Calculated properties

PBEsol gives LiNbFe2P2 in No. 51 a K0 of 169 GPa. PBEsol+DMFT at 600 K with a fixed double counting, paramagnetic predicts that Fe3Cu2ZnAl4 in No. 47 (double counting: fixed, bands: pbesol, kelvin: 600) has a DMFT gap in the paramagnetic phase of 0.0 eV, a DFT+DMFT mass enhancement factor of 1.80, a γ_DMFT per f.u. of 38.6 mJ/(mol K²), a DMFT long-time local moment along one axis in the paramagnetic state, maximum over sites of 1.02 μB and a max. local √⟨m_z²⟩ (DMFT) of 1.92 μB.